Calculated properties

[r²SCAN + Boltzmann transport with a constant relaxation time] K2SrIn7 (Cmcm), r2SCAN structure, axes a < b < c (remark: this method missed its lab check on Hall coefficients for a constant mean free path): ordinary weak-field Hall coefficient at 295 K (negative if electron-like) (field along a) = -4.84 ×10⁻¹⁰ m³/C, ordinary weak-field Hall coefficient at 295 K (negative if electron-like) (field along b) = 13.7 ×10⁻¹⁰ m³/C, ordinary weak-field Hall coefficient at 295 K (negative if electron-like) (field along c) = 15.0 ×10⁻¹⁰ m³/C, ordinary weak-field Hall coefficient at 295 K (negative if electron-like) (averaged over directions) = 7.98 ×10⁻¹⁰ m³/C
[r²SCAN + Boltzmann transport with a constant mean free path] Hf3Ni4Ge4 (Immm), r2SCAN structure, axes a < b < c (remark: this method missed its lab check; so anisotropic that a polycrystal's value can lie far from the mean): ordinary weak-field Hall coefficient at 295 K (negative if electron-like) (field along a) = 7.11 ×10⁻¹⁰ m³/C, ordinary weak-field Hall coefficient at 295 K (negative if electron-like) (field along b) = -12.9 ×10⁻¹⁰ m³/C, ordinary weak-field Hall coefficient at 295 K (negative if electron-like) (field along c) = 30.6 ×10⁻¹⁰ m³/C, ordinary weak-field Hall coefficient at 295 K (negative if electron-like) (averaged over directions) = 8.26 ×10⁻¹⁰ m³/C
[r²SCAN + Boltzmann transport with a constant mean free path] PTi2 (P-62m), crystal structure from r2SCAN (remark: this method missed its lab check): ordinary weak-field Hall coefficient at 295 K (negative if electron-like) (field along a) = -3.71 ×10⁻¹⁰ m³/C, ordinary weak-field Hall coefficient at 295 K (negative if electron-like) (field along c) = -3.75 ×10⁻¹⁰ m³/C, ordinary weak-field Hall coefficient at 295 K (negative if electron-like) (averaged over directions) = -3.72 ×10⁻¹⁰ m³/C
[r²SCAN + Boltzmann transport with a constant relaxation time] Au2InSc (Fm-3m), crystal structure from r2SCAN (remark: this method missed its lab check on Hall coefficients for a constant mean free path; the mean Hall coefficient's sign depends on the scattering that is assumed): ordinary weak-field Hall coefficient at 295 K (negative if electron-like) = -0.139 ×10⁻¹⁰ m³/C
[LAK + Boltzmann transport with a constant mean free path] LuAu3Al7 (R-3c), r2SCAN structure (remark: the same calculation in r2SCAN missed its lab check; so anisotropic that a polycrystal's value can lie far from the mean): ordinary weak-field Hall coefficient at 295 K (negative if electron-like) (field along a) = 10.9 ×10⁻¹⁰ m³/C, ordinary weak-field Hall coefficient at 295 K (negative if electron-like) (field along c) = 5.17 ×10⁻¹⁰ m³/C, ordinary weak-field Hall coefficient at 295 K (negative if electron-like) (averaged over directions) = 8.98 ×10⁻¹⁰ m³/C
[HSE06 + Boltzmann transport with a constant mean free path] LiCa2Ge3 (Pnnm), r2SCAN structure, axes c < a < b (remark: the same calculation in r2SCAN missed its lab check; so anisotropic that a polycrystal's value can lie far from the mean; numerically unsure, as it hardly conducts in one direction): ordinary weak-field Hall coefficient at 295 K (negative if electron-like) (field along a) = 0.871 ×10⁻¹⁰ m³/C, ordinary weak-field Hall coefficient at 295 K (negative if electron-like) (field along b) = 13.9 ×10⁻¹⁰ m³/C, ordinary weak-field Hall coefficient at 295 K (negative if electron-like) (field along c) = 13.2 ×10⁻¹⁰ m³/C, ordinary weak-field Hall coefficient at 295 K (negative if electron-like) (averaged over directions) = 9.31 ×10⁻¹⁰ m³/C
[r²SCAN + Boltzmann transport with a constant relaxation time] B2 CdSr, crystal structure from r2SCAN (remark: this method missed its lab check on Hall coefficients for a constant mean free path): ordinary weak-field Hall coefficient at 295 K (negative if electron-like) = 0.409 ×10⁻¹⁰ m³/C
[r²SCAN + Boltzmann transport with a constant relaxation time] InRuSc2 (P4/mmm), crystal structure from r2SCAN (remark: this method missed its lab check on Hall coefficients for a constant mean free path): ordinary weak-field Hall coefficient at 295 K (negative if electron-like) (field along a) = 2.64 ×10⁻¹⁰ m³/C, ordinary weak-field Hall coefficient at 295 K (negative if electron-like) (field along c) = 6.12 ×10⁻¹⁰ m³/C, ordinary weak-field Hall coefficient at 295 K (negative if electron-like) (averaged over directions) = 3.80 ×10⁻¹⁰ m³/C
[PBEsol + Boltzmann transport with a constant mean free path] Mg2Rh5GeB2 (P4/mbm), r2SCAN structure (remark: the same calculation in r2SCAN missed its lab check): ordinary weak-field Hall coefficient at 295 K (negative if electron-like) (field along a) = 11.8 ×10⁻¹⁰ m³/C, ordinary weak-field Hall coefficient at 295 K (negative if electron-like) (field along c) = 9.17 ×10⁻¹⁰ m³/C, ordinary weak-field Hall coefficient at 295 K (negative if electron-like) (averaged over directions) = 10.9 ×10⁻¹⁰ m³/C
[PBEsol + Boltzmann transport with a constant relaxation time] Te2Y (P4/nmm), crystal structure from r2SCAN (remark: the same calculation in r2SCAN missed its lab check on Hall coefficients for a constant mean free path; without dispersion, so weakly bound layers or chains may lie too far apart; may not be converged; so anisotropic that a polycrystal's value can lie far from the mean; numerically unsure, as it hardly conducts in one direction): ordinary weak-field Hall coefficient at 295 K (negative if electron-like) (field along a) = -11.2 ×10⁻¹⁰ m³/C, ordinary weak-field Hall coefficient at 295 K (negative if electron-like) (field along c) = 0.882 ×10⁻¹⁰ m³/C, ordinary weak-field Hall coefficient at 295 K (negative if electron-like) (averaged over directions) = -7.18 ×10⁻¹⁰ m³/C
[r²SCAN with spin–orbit coupling + Boltzmann transport with a constant mean free path] NaCl-type yttrium bismuthide, crystal structure from r2SCAN (remark: the same calculation in r2SCAN missed its lab check; without dispersion, so weakly bound layers or chains may lie too far apart; the mean Hall coefficient's sign depends on the scattering that is assumed): ordinary weak-field Hall coefficient at 295 K (negative if electron-like) = -13.5 ×10⁻¹⁰ m³/C
[r²SCAN with spin–orbit coupling + Boltzmann transport with a constant mean free path] CuPSr (P63/mmc), crystal structure from r2SCAN (remark: the same calculation in r2SCAN missed its lab check; its Fermi surface is small, so slight doping could change this greatly; it has a gap, or nearly one, in some functional, so may be no metal; the mean Hall coefficient's sign depends on the scattering that is assumed; so anisotropic that a polycrystal's value can lie far from the mean): ordinary weak-field Hall coefficient at 295 K (negative if electron-like) (field along a) = -80.8 ×10⁻¹⁰ m³/C, ordinary weak-field Hall coefficient at 295 K (negative if electron-like) (field along c) = 105 ×10⁻¹⁰ m³/C, ordinary weak-field Hall coefficient at 295 K (negative if electron-like) (averaged over directions) = -19.0 ×10⁻¹⁰ m³/C